OsLa3 in Pnma, relaxed using the r2SCAN functional, c the shortest axis and b the longest; LAK; areal ballistic conductance for transport normal to the (111) plane: 0.209 ×10¹⁵ S/m²
LaNi4Si in Cmmm, r2SCAN structure, axes c < a < b; LAK; areal ballistic conductance for transport normal to the (001) plane: 0.609 ×10¹⁵ S/m²; areal ballistic conductance for transport normal to the (100) plane: 0.494 ×10¹⁵ S/m²; areal ballistic conductance for transport normal to the (010) plane: 0.660 ×10¹⁵ S/m²; areal ballistic conductance for transport normal to the (110) plane: 0.552 ×10¹⁵ S/m²; areal ballistic conductance for transport normal to the (101) plane: 0.564 ×10¹⁵ S/m²; areal ballistic conductance for transport normal to the (011) plane: 0.643 ×10¹⁵ S/m²
Li2CuSn in F-43m, r2SCAN structure; LAK; areal ballistic conductance for transport normal to the (001) plane: 0.663 ×10¹⁵ S/m²; areal ballistic conductance for transport normal to the (110) plane: 0.666 ×10¹⁵ S/m²; areal ballistic conductance for transport normal to the (111) plane: 0.685 ×10¹⁵ S/m²
AlMgSi in Pnma; RPBE (remark: not checked against measurements); areal ballistic conductance for transport normal to the (111) plane: 0.586 ×10¹⁵ S/m²; direction-averaged specific Sharvin conductance: 0.530 ×10¹⁵ S/m²
PbNb3S6 in P63/mcm, r2SCAN structure; HSE06; areal ballistic conductance for transport normal to the (0001) plane: 0.0447 ×10¹⁵ S/m²; areal ballistic conductance for transport normal to the (10-10) plane: 0.241 ×10¹⁵ S/m²; areal ballistic conductance for transport normal to the (11-20) plane: 0.242 ×10¹⁵ S/m²; areal ballistic conductance for transport normal to the (10-11) plane: 0.229 ×10¹⁵ S/m²
CsCl-type TlY, r2SCAN-relaxed structure; LAK; areal ballistic conductance for transport normal to the (001) plane: 0.355 ×10¹⁵ S/m²; areal ballistic conductance for transport normal to the (110) plane: 0.377 ×10¹⁵ S/m²; areal ballistic conductance for transport normal to the (111) plane: 0.374 ×10¹⁵ S/m²
ZrBe2 in P6/mmm, r2SCAN structure; HSE06 (remark: the lattice has imaginary phonons at 295 K in one or more functionals); areal ballistic conductance for transport normal to the (0001) plane: 0.910 ×10¹⁵ S/m²; areal ballistic conductance for transport normal to the (10-10) plane: 0.656 ×10¹⁵ S/m²; areal ballistic conductance for transport normal to the (11-20) plane: 0.670 ×10¹⁵ S/m²; areal ballistic conductance for transport normal to the (10-11) plane: 0.826 ×10¹⁵ S/m²
BiAg2O3 in Pnna, structure optimized with r2SCAN, axes chosen so that c > b > a; r2SCAN (remark: its Fermi surface is small, so slight doping could change this greatly); areal ballistic conductance for transport normal to the (001) plane: 0.0244 ×10¹⁵ S/m²; areal ballistic conductance for transport normal to the (100) plane: 0.0295 ×10¹⁵ S/m²; areal ballistic conductance for transport normal to the (010) plane: 0.0631 ×10¹⁵ S/m²; areal ballistic conductance for transport normal to the (110) plane: 0.0461 ×10¹⁵ S/m²; areal ballistic conductance for transport normal to the (101) plane: 0.0307 ×10¹⁵ S/m²; areal ballistic conductance for transport normal to the (011) plane: 0.0551 ×10¹⁵ S/m²
In2AuCa in Cmcm, DFT-r2SCAN optimised structure, a0 < c0 < b0; r2SCAN; areal ballistic conductance for transport normal to the (111) plane: 0.396 ×10¹⁵ S/m²
La2Ni2Zn in Immm, r2SCAN structure, axes a < b < c; HSE06; areal ballistic conductance for transport normal to the (001) plane: 0.292 ×10¹⁵ S/m²; areal ballistic conductance for transport normal to the (100) plane: 0.497 ×10¹⁵ S/m²; areal ballistic conductance for transport normal to the (010) plane: 0.455 ×10¹⁵ S/m²; areal ballistic conductance for transport normal to the (110) plane: 0.462 ×10¹⁵ S/m²; areal ballistic conductance for transport normal to the (101) plane: 0.466 ×10¹⁵ S/m²; areal ballistic conductance for transport normal to the (011) plane: 0.422 ×10¹⁵ S/m²
MnP-type PtSi, at the r2SCAN equilibrium geometry, lattice constants ordered b < a < c; LAK (remark: the lattice has imaginary phonons at 295 K in one or more functionals); areal ballistic conductance for transport normal to the (111) plane: 0.450 ×10¹⁵ S/m²
Heusler SnPt2Sc, r2SCAN-relaxed structure; r2SCAN + spin-orbit coupling (remark: the lattice has imaginary phonons at 295 K in one or more functionals); areal ballistic conductance for transport normal to the (001) plane: 0.670 ×10¹⁵ S/m²; areal ballistic conductance for transport normal to the (110) plane: 0.706 ×10¹⁵ S/m²; areal ballistic conductance for transport normal to the (111) plane: 0.726 ×10¹⁵ S/m²